DFT results

NbOTe, 2D slab
functional: PBE
N(E) within ~0.2 eV of EF: 1.051 states/eV per atom

Pb2BiVO6 in P4/mmm, at 6 GPa
functional: HSE06
remark: not the ground state
magnetic moment per atom: 0.11 μ_B/atom

Mn3AuZn4 in Cmmm
functional: LAK
magnetic moment per atom: 1.33 μ_B/atom

Rh5Ni in P-6m2
functional: TPSS
N(E) within ~0.2 eV of EF: 1.816 states/eV per atom

NaLaHf2O6 in Pmm2
functional: HSE06@PBE
calculated smallest valence-to-conduction band gap at the same k-point: 5.801 eV

BaSnS3 in P6_3/mmc
functional: PBEsol
ΔHf: -1.09 eV/atom

Sr3Hf2ZrO9 in P4/mmm
functional: PBEsol
calculated smallest valence-to-conduction band gap at the same k-point: 3.729 eV

Ba2SbF in P4/mmm
functional: RPBE
elastic tensor component C13: 11.68 GPa
elastic tensor component C33: 64.82 GPa
elastic tensor component C44: 16.28 GPa
Poisson's ratio (Voigt–Reuss–Hill average): 0.243
longitudinal wave velocity of the polycrystalline aggregate: 3.587 km/s
vt (polycrystal): 2.091 km/s

Sc3AlGaN5 in Imm2, biaxial ε∥ = +0.75%, (010) plane
functional: PBE
distance from Ga to its farthest first-shell neighbor: 2.220 Å
out-of-plane strain ε⊥ for the (010) orientation: -0.556 %

Cd2ZnS3 in Imm2, at 6 gigapascals
functional: r²SCAN+D4
lowest Γ-point phonon frequency excluding acoustic modes (imaginary reported as negative): 38.62 cm⁻¹
mean high-frequency relative permittivity: 5.502
direction-averaged n(0): 2.345

Rb4PCl in P-6m2
functional: PET-MAD-S 1.6 (machine-learned potential)
Voigt–Reuss–Hill shear modulus: 4.37 GPa
Young's modulus E in the Hill approximation: 11.82 GPa
elastic tensor component C11: 25.35 GPa
elastic tensor component C12: 22.52 GPa
elastic tensor component C13: 4.27 GPa
elastic tensor component C33: 17.96 GPa

Nb2Mo2Se5Te3 in Pm, +1.6% uniaxial strain along [001]
functional: PBE+D3(BJ)
N(E) within ~0.4 eV of EF: 0.451 states/eV per atom
strain energy Es: 0.727 meV per atom
σ_uniaxial (tensile > 0): 0.669 GPa

HgRuP2 in R3m
functional: r²SCAN
mean atomic volume: 20.7 A^3/atom

CoSe in Cmcm
functional: PBE
N(E) within ~0.4 eV of EF: 0.930 states/eV per atom
max. atomic spin moment ms: 0.766 μB

Sb4SSe2Te3 in Cm, biaxial ε∥ = -1%, (001) plane
functional: PET-OMAD-S+D3(BJ) (machine-learned potential)
strain energy Es: 0.821 meV per atom
half-trace of the in-plane stress tensor (compression negative): -0.513 GPa

SiSn in I-4m2
functional: PBE
unit-cell parameter a: 5.349 Å
unit cell dimension c: 3.059 Å
ρ_calc: 5.570 g/cm^3
mean NN distance: 2.782 Å